Simulation summary

Compound, Symmetry, System, Functional, Remark, Result
"aluminum-doped 4H-SiC with a doping concentration of 10^16 cm⁻³, grown at 1500 °C and anion share 1", -, -, r2SCAN, an upper limit, log10 of the compensating charge per cm³ 12
Na2WS4, #121, -, r2SCAN+rVV10, -, magnetic moment 0.00 μB per atom
CeTaC2, #59, -, r2SCAN, -, density 9.41 g/cm³; energy above competing phases 94 meV/atom; cohesive energy 7.25 eV/atom; states at Fermi level 0.86 per eV per atom
matlockite-type YOCl, -, -, G0W0 with the Bethe-Salpeter equation (from r2SCAN), -, calculated optical gap by G0W0 and the Bethe-Salpeter equation 6.74 eV; energy of the lowest direct exciton by G0W0 and the Bethe-Salpeter equation 6.77 eV; calculated binding energy of the exciton that the optical gap counts 0.55 eV
LiMgRuGe, F-43m, (111) surface, r2SCAN, -, surface energy 0.82 J/m²
Cu2HfTe3, C2/m, -, HSE06, -, calculated least direct gap 0.72 eV
BaNi2Si2(001) surface, #63, spin-restricted, r2SCAN+rVV10, -, work function 1.70 eV
Tl2InGaF6, #225, -, "r2SCAN+rVV10, averaged at 300 K", -, mean hole mass 3.82 mₑ